DFT results

CaSnS2 [R-3m], (0001) surface
functional: r2SCAN+rVV10
specific surface energy: 0.29 J/m^2

KSbS₃ [P2₁, monoclinic]
functional: r2SCAN meta-GGA
volumetric mass density: 2.93 g cm⁻³
energy above the lowest-energy combination of other phases: 56 meV per atom
E_coh: 3.09 eV per atom

SnCaN₂ [R-3m, rhombohedral]
functional: r2SCAN meta-GGA
K_0: 158 GPa

AlBeMnMo₂Nb₂Si [P4/mbm, tetragonal]
functional: r2SCAN meta-GGA
average volume per atom: 14.4 Å³/atom

Zr3Co [Pnma]
functional: r2SCAN meta-GGA
magnetization M: 0.00 μB/atom

Ce₄Si₃ [I-43d, cubic]
functional: r2SCAN+rVV10
shear modulus: 34 GPa
modulus of elasticity in tension: 82 GPa

ordered Mg₀.₂Zn₀.₈S [Pmn2₁, orthorhombic]
functional: r2SCAN meta-GGA
magnetization M: 0.00 μB/atom

SnHgAg₂Se₂S₂(100) slab [C2, monoclinic]
functional: r2SCAN+rVV10
specific surface energy: 0.35 J/m^2

Ca₂CsCl₅(011) slab [P-1, triclinic]
functional: r2SCAN+rVV10
specific surface energy: 0.22 J/m^2

Ga₂Au₉Ag₄ [P31m, trigonal]
functional: r2SCAN meta-GGA
K_0: 130 GPa

Ru3IrTe6Se2 [R-3], interstitial H
functional: r2SCAN meta-GGA
E_bind (single H interstitial): -0.29 eV
relaxation volume of one H interstitial: 4.9 Å3
change in the cell's net magnetic moment due to a single hydrogen interstitial: 0.00 μ_B

Ag₄Tl₅LiS₁₀ [I-4, tetragonal], temperature: 300
functional: a constant relaxation time in r2SCAN with spin-orbit coupling
thermopower of the undoped material at 300 K: -183 μV K⁻¹

ordered Ga₀.₅Al₁.₅Te₃ [P-1, triclinic], Be dopant on an Al site (Be_Al)
functional: the study of a defect (r2SCAN+rVV10, against HSE06's band edges, with one trapped carrier's self-interaction removed)
E_form (mid-gap Fermi level, growth conditions favoring the defect): 0.28 eV

HgAg₂Ni₁₆Fe₉ [P4/mmm, tetragonal]
functional: r2SCAN meta-GGA
remark: the magnetic order is undecided
maximum local moment m_max: 3.16 μ_B
J_s: 1.21 T
magnitude of the spin polarization at the Fermi level: 62 %
energy of the lowest non-ferromagnetic order relative to the ferromagnetic state: 0.0 meV per magnetic atom

Be₂CuP₂N₅ [C222₁, orthorhombic]
functional: r2SCAN meta-GGA
shear modulus: 147 GPa
modulus of elasticity in tension: 364 GPa

BaIr3O6 [Cmcm]
functional: r2SCAN meta-GGA
shear modulus: 46 GPa
modulus of elasticity in tension: 121 GPa

Cs10Mg7Zn3As10 [C222], (001) surface
functional: r2SCAN+rVV10
semilocal ionisation potential IP = E_vac − E_V: 1.36 eV
electron affinity at the semilocal level: 0.19 eV

ZrP₂Se₆ [R3, rhombohedral]
functional: optB86b-vdW
heat of formation: -0.46 eV per atom

KNaIr4Zn2Si4 [Pmma]
functional: r2SCAN+rVV10
shear modulus: 41 GPa
modulus of elasticity in tension: 99 GPa

Pt₂Rh(131) slab [Cmcm, orthorhombic]
functional: r2SCAN+rVV10
work function: 5.54 eV

Ga₁₀Pd₂Ni₃ [R-3m, rhombohedral]
functional: r2SCAN meta-GGA
shear modulus: 30 GPa
modulus of elasticity in tension: 82 GPa

Ca2Mo3O8 [P63mc]
functional: HSE06 hybrid DFT
calculated E_g^dir: 2.78 eV
volumetric mass density: 5.08 g cm⁻³
energy above the lowest-energy combination of other phases: 20 meV per atom

Ir₅Si₃ [Pbam, orthorhombic]
functional: MS2
volumetric mass density: 16.25 g cm⁻³
D(E_F): 0.32 per eV per atom

K₄PdP₂O₈ [C2/m, monoclinic]
functional: HSE06 hybrid DFT
magnetization M: 0.00 μB/atom